First-principles data

With DFT-r2SCAN, we obtain for InGaSe3 (P63/mmc, no. 194) a volume of 25 Å³/atom.

With PBE+D3(BJ), we obtain for ordered W0.25Mo0.75S1.75Se0.25 (P3m1, no. 156) ((0001) biaxial strain, ε = +1%) a calculated smallest direct gap of 1.063 eV.

Calculations on 2H-copper indium oxide (-3.6% (0001) biaxial strain, out-of-plane dimension fixed) with MACE-MPA-0 (machine-learned potential) yield a lowest optical phonon at the zone centre (negative if imaginary) of 29.11 cm⁻¹.

Calculations on ordered Ta0.5Nb0.5N (C2/m, no. 12) (under +4.5% shear between [001] and [010]) with DFT-PBE yield a density of states within about 0.2 eV of the Fermi level of 0.362 states/eV per atom, an energy relative to the unstrained cell of 10.64 meV/atom and a shear stress of 6.893 GPa.

With HSE06@PBE, we obtain for SnCdO2 (P4mm, no. 99) (in the unit cell of SnZnO2) a calculated band gap of 1.0 eV.

Calculations on Ti3NiSi4 (Pm, no. 6) ((100) biaxial strain, ε = -3%) with DFT-PBEsol yield a lattice constant a of 5.038 Å, a lattice constant b of 3.757 Å, a lattice constant c of 5.722 Å, a density of 4.946 g/cm³, a mean distance to the nearest neighbour of 2.411 Å and a shortest distance from Si to its first shell of neighbours of 2.245 Å.

Calculations on CeCuBi (F-43m, no. 216) with PET-OMat-S (machine-learned potential) yield a shear modulus (Hill average) of 25.93 GPa, a Young's modulus (Hill average) of 68.39 GPa, an elastic constant C11 of 115.9 GPa, an elastic constant C12 of 36.35 GPa, an elastic constant C44 of 19.34 GPa and a Poisson's ratio (Hill average) of 0.319.

With DFT-PBEsol, we obtain for ZrWO5 (Pmn21, no. 31) ((010) biaxial strain, ε = +2.4%) a hole mass (harmonic mean over directions) of 2.647 m_e, an energy relative to the unstrained cell of 16.77 meV/atom and a mean in-plane stress, positive in tension of 7.415 GPa.

Calculations on ordered CdS0.5Se0.5 (P-4m2, no. 115) with DFT-r2SCAN yield a calculated smallest direct gap of 1.291 eV.

Calculations on Ta6AlSb (Pm-3, no. 200) with DFT-PBEsol yield a volume of 18 Å³/atom.

With PBE+D4, we obtain for a nanosheet of antimony(III) telluride (strained -2% along both in-plane axes) an energy relative to the unstrained cell of 6.590 meV/atom and a mean in-plane stress, positive in tension of -1.736 N/m.

Calculations on KLaHf2O6 (Fm-3m, no. 225) (in the unit cell of KLaTi2O6) with HSEsol yield a calculated smallest direct gap of 4.879 eV.